Simulation summary

The band of the Si-O stretch of OH bonded to Si (mixed with the bend of OH bonded to Si; motion of the slab's own bonds; the lower in wavenumber of 2 such; one mode per cell) at the reacting site after the step Hf-O-H* + SiMe3(NMe2) → Hf-O-SiMe3* + HNMe2 (earlier: HfCl4 binds at O-H and loses Cl as HCl, then H2O replaces the grafted group's Cl with OH, releasing HCl (three times)) on α-cristobalite SiO2(101) surface with 4.9 single silanol groups per nm² (in-plane cell area of 1.6 nm²) was studied in r2SCAN+rVV10 (remark: the product may have lower forms), where its average length of the stretching bonds equals 1.628 Å, its longitudinal Cartesian force constant between the bonded atoms equals 26.5 eV/Å² and its relative contribution of the named vibration to the band equals 45 %.

The band of the N-C stretch of CH2 bonded to C and N (mixed with the N-C stretch of CH3 bonded to N; one mode per cell) at the reacting site after the step Si-H* + Hf(NEtMe)4 → Si-NEtMe* + HfH(NEtMe)3 on H-terminated Si(100)-(2×1) (one H per dimer atom) (in-plane cell area of 1.2 nm²) was studied in rev-vdW-DF2 (remark: the product may have lower forms), where its average length of the stretching bonds equals 1.464 Å.

Within r2SCAN+rVV10, the band of the C-H stretch of CH3 bonded to N (the 7th highest in wavenumber of 7 such; one mode per cell) at the reacting site after the step Ta(NMe2)5 → Ta(NMe2)4* + NMe2* on bare Ru(0001) (1.0 nm² cell) (remark: the product may have lower forms) is found to have an average length of the stretching bonds of 1.118 Å and a longitudinal Cartesian force constant between the bonded atoms of 23.2 eV/Å².

Within rev-vdW-DF2, the band of the symmetric C-H stretch of CH2 bonded to C and three Mo (one mode per cell) at the reacting site before the step Et* + H* → C2H6 (earlier: C2H6 dissociates at a bond to H) on clean (110) surface of molybdenum (in-plane cell area of 1.1 nm²) is found to have an average length of the stretching bonds of 1.135 Å.

Within r2SCAN+rVV10, the band of the antisymmetric Mo-Cl stretch of Cl bonded to Mo (one mode per cell) at the reacting site after the step N-MoCl4* + NH3 → N-MoCl3(NH2)* + HCl (earlier: MoCl5 binds at N-H and loses Cl as HCl; one surface proton had also moved) on β-Si3N4(0001) with 6.0 NH2 and 6.0 NH per nm² (1.5 nm² cell) (remark: the product may have lower forms) is found to have an average length of the stretching bonds of 2.377 Å and a longitudinal Cartesian force constant between the bonded atoms of 7.9 eV/Å².

Within rev-vdW-DF2, the band of the O-H stretch of hydrogen-bonded OH bonded to two Al (the lower in wavenumber of 2 such; one mode per cell) at the reacting site before the step O-SiMe3* + Al2Me6 → O-Al2Me5* + SiMe4 (earlier: SiMe3(NMe2) binds at O-H and loses NMe2 as HNMe2) on OH-terminated α-Al2O3(0001) with 15.3 bridging OH nm⁻² (in-plane cell area of 1.4 nm²) is found to have an average length of the stretching bonds of 0.985 Å.

The band of the Hf-O stretch of O bonded to two Hf and Ru (mixed with the skeletal bend at Hf bonded to six O; one mode per cell) at the reacting site after the step O-H* + Ru(EtCp)(dmpd) → O-Ru(EtCp)* + Hdmpd (dmpd = 2,4-dimethylpentadienyl) on hydroxylated m-HfO2(-111) surface (OH coverage: 2.3 nm⁻² terminal, 2.3 nm⁻² bridging) (in-plane cell area of 1.3 nm²) was studied in rev-vdW-DF2 (remark: the product may have lower forms), where its average length of the stretching bonds equals 2.006 Å.

The band of the antisymmetric C-H stretch of CH3 bonded to Si (4 modes per cell) at the reacting site before the step O-H* + O-SiMe2(NMe2)* → (O)2SiMe2* + HNMe2 (earlier: SiMe2(NMe2)2 binds at O-H and loses NMe2 as HNMe2) on amorphous InGaZnO4 surface model (OH coverage = 6.9 nm⁻²) (in-plane cell area of 1.2 nm²) was studied in r2SCAN+rVV10 (remark: one small patch, and a learned potential made the glass), where its average length of the stretching bonds equals 1.095 Å and its longitudinal Cartesian force constant between the bonded atoms equals 30.0 eV/Å².